Computed values

When NH2 adsorbed on O-precovered Mo(110) with 10.7 O atoms per nm² (surface cell area 1.12 nm²) is calculated with r²SCAN+rVV10//rev-vdW-DF2 (remark: the same calculation in rev-vdW-DF2 missed its lab check on clean surfaces; the layer has a lower arrangement that the search missed), the energy of formation from NH3(g) and H2(g) is -1.28 eV and the change in adsorption energy relative to the clean surface (positive = weaker binding) is 0.02 eV.
We ran RPBE//rev-vdW-DF2 on the surface step AlH(CH3)2* + ScI3* → AlH(CH3)2I* + ScI2* on the Al/Sc-terminated (111) face of Al3Sc (remark: the saddle is only one stage's, and another may be higher; DFT didn't follow the whole path) and found that its barrier height from the separately adsorbed reactants is 0.90 eV.
We ran optB88-vdW//rev-vdW-DF2 on the decomposition of N2H4* into NH2NH* and H* over Ir(111) with MeCp preadsorbed at 1.2 × 10¹⁴ cm⁻² (surface cell area 1.61 nm²) (remark: not checked against measurements) and found that its reaction energy relative to isolated adsorbed species, without coadsorbate interactions is -0.14 eV.
When a stack of Si3N4 on GaN(1-100) (interface #1) is calculated with HISS (remark: one small model of the interface; the same calculation in HSE06 missed its lab check), the height of the GaN valence band maximum above that of amorphous Si3N4 is -0.62 eV and the conduction band offset, E_C(a-Si3N4) − E_C(GaN) is 1.84 eV.